Calculated properties

Q: What does r2SCAN+D3(BJ) give for a neutral Pt-on-Te antisite (site 1 of 2) in Pt5Se8Te2 in P3m1 (45-atom cell)?
A: The electronic density of states near the Fermi level (within about 0.4 eV) is 0.240 states/eV per atom.

Q: What does r2SCAN give for a substitutional Cd impurity at the Ag site (site 1 of 2) in Ag₂InAlTe₄ in No. 82 (1 out of 10)?
A: The calculated width of the largest electronic gap close to E_F is 0.953 eV and the calculated energy of the lowest unoccupied state relative to the highest occupied state is 0.000 eV.

Q: What does r2SCAN give for a substitutional Li impurity at the Mg site (site 5 of 5) in Mg₁₅Co in No. 187 (1 out of 45) (remark: doubtful)?
A: The total magnetic moment per cell is 5.436 Bohr magnetons.

Task: estimate the r2SCAN result for a substitutional S impurity at the O site (next to 1 Mn and 2 Ti) in TiMnO₄ in No. 14 (1 out of 24).
Answer: total magnetic moment per cell 0.000 Bohr magnetons and largest local magnetic moment (spin contribution) 2.593 Bohr magnetons

Task: estimate the HSE06 result for the (001) surface of TiTaO4 in P2/c (10.0 Å film).
Answer: calculated band gap 1.8 eV

Q: What does PBEsol give for ordered AgCl₀.₅Br₀.₅ in No. 42?
A: The ΔH_f is -0.4 eV per atom.

Q: What does PBEsol give for the (11-20) RbGaSbH surface in No. 156 (8.7 Å thick film)?
A: The ionization potential (IP) is 4.2 eV.

Q: What does HSE06+D3(BJ) give for TaOCl₂Br in No. 12?
A: The calculated width of the largest electronic gap close to E_F is 3.824 eV and the calculated energy of the lowest unoccupied state relative to the highest occupied state is 3.824 eV.

Q: What does LDA give for Pb₈Se₃Te₄S in No. 6 (remark: doubtful: it includes the strain energy of another functional's geometry)?
A: The excess enthalpy over a mechanical mixture of P2/m Pb₈Se₃Te₅ and P2/m Pb₈Se₃S₅ is 17.79 meV per atom.

Q: What does r2SCAN give for a neutral Sb interstitial in In₇As₂Sb₅ in No. 1 (42-atom supercell, elemental reference states)?
A: The defect formation enthalpy ΔH_f is 2.6 eV.

Task: estimate the PBEsol result for neutral B at an interstitial site in Sr₂Zn₄AlGe₃ in No. 115 (30-atom supercell, elemental reference states).
Answer: defect formation enthalpy ΔH_f 2.1 eV

Q: What does optB88-vdW give for a substitutional Bi impurity at the Ta site in Ta₂NbMoSe₈ in No. 187 (x_Bi = 16.7%)?
A: The electronic density of states near the Fermi level (within about 0.4 eV) is 0.489 states/eV per atom.

Task: estimate the r2SCAN result for Nb₅S₄ in No. 87.
Answer: electronic density of states near the Fermi level (within about 0.4 eV) 0.474 states/eV per atom

Q: What does PBEsol give for ordered Sn₀.₅Ge₀.₅ in No. 156?
A: The a-axis lattice constant is 4.315 Å and the lattice parameter c is 21.35 Å.

Q: What does r2SCAN+D3(BJ) give for neutral C at an interstitial site in ilmenite CdSnO₃ in No. 148 (40-atom supercell, elemental reference states)?
A: The defect formation enthalpy ΔH_f is 5.5 eV.

Task: estimate the HSE06+D3 result for a free-standing 2D crystal of CdHgAsBr in No. 51 (2 layers thick).
Answer: calculated minimum direct band gap 2.084 eV

Task: estimate the PET-OMat-S (machine-learned potential) result for Ca2Ru4B2SnSi3 in I4mm.
Answer: atomic volume 16 Å³/atom

Q: What does PBEsol give for the (100) ordered In₀.₄Al₀.₆P surface in No. 5 (8.9 Å thick film)?
A: The electron affinity χ is 3.7 eV.

Task: estimate the optB86b-vdW result for InTe in R-3m (remark: doubtful: the gap is so narrow that the bands may be inverted).
Answer: electron effective mass 0.05 mₑ
In the lab, InTe (tetragonal, I4/mcm) shows an electron mass of 0.09 m_e.

Q: What does HSE06 give for a neutral missing P atom (site 2 of 2) in CaPtP in No. 26 (24-atom supercell, elemental reference states) (remark: doubtful: it includes the strain energy of another functional's geometry)?
A: The defect formation enthalpy ΔH_f is 3.6 eV.

Q: What does PBEsol give for a neutral missing Nb atom in ZrNbRh₆ in No. 194 (48-atom supercell)?
A: The electronic density of states near the Fermi level (within about 0.4 eV) is 0.912 states/eV per atom.

Task: estimate the r2SCAN result for a substitutional Ga impurity at the Ni site in PdNiGe in No. 129 (1 out of 8).
Answer: substitutional energy 2.0 eV

Q: What does r2SCAN give for the (100) surface of BaYBi in I4/mmm (9.8 Å film)?
A: The electronic density of states near the Fermi level (within about 0.2 eV) is 1.117 states/eV per atom.

Q: What does optB88-vdW give for Tl₂Au₄S₃ in No. 59?
A: The calculated width of the largest electronic gap close to E_F is 1.113 eV and the calculated energy of the lowest unoccupied state relative to the highest occupied state is 1.113 eV.
As measured, Tl2Au4S3 (phase not stated) has a band gap of 1.63 eV (direct).

Q: What does EV93 give for the (11-20) surface of Cs2KI3 in P-3m1 (10.5 Å film)?
A: The ionization potential (IP) is 5.0 eV.

Task: estimate the r2SCAN result for the (101) surface of YSc4Ir5 in P4/mmm (9.5 Å film) (remark: doubtful).
Answer: work function φ 3.4 eV

Q: What does SevenNet-l3i5 (machine-learned potential) give for Pd₃ZnIn₂ in No. 123 (remark: doubtful: it relaxed to a cell whose proportions differ from the given one's by over 8%)?
A: The atomic volume is 17 Å³/atom.

Task: estimate the r2SCAN result for In3GaP3As in Amm2.
Answer: a-axis lattice constant 4.137 Å, cell length b 8.255 Å and lattice parameter c 11.70 Å

Q: What does PBEsol+DMFT give for NiAgCu3 in Cm?
A: The long-time d-shell moment in the paramagnet (maximum over sites) is 0.318 Bohr magnetons, the max. instantaneous d moment is 1.008 Bohr magnetons and the effective mass enhancement is 1.768.

Task: estimate the r2SCAN+D3(BJ) result for a free-standing 2D crystal of HfSTe in No. 11 (2 layers thick).
Answer: cleaving energy 0.3 J m⁻²

Q: What does r2SCAN give for ScInN2 in P1?
A: The a-axis lattice constant is 3.555 Å, the cell length b is 5.506 Å and the lattice parameter c is 9.373 Å.

Task: estimate the r2SCAN result for a neutral missing Sb atom (next to 2 Ga and 2 In) in InGa₃As₂Sb₂ in No. 25 (32-atom supercell, elemental reference states).
Answer: defect formation enthalpy ΔH_f 2.1 eV